Computed values

According to transition-state theory on PBEsol, a single Ag adatom at a square-microfacet (A-type) step on the Hf(0001) surface (remark: the same calculation in r2SCAN+rVV10 missed its lab check on barriers) has a per-path rate constant for adatom hopping on the terrace at 25 °C of 7.4e+09 s⁻¹ and a per-path rate constant for adatom hopping on the terrace at 100 °C of 2.1e+10 s⁻¹.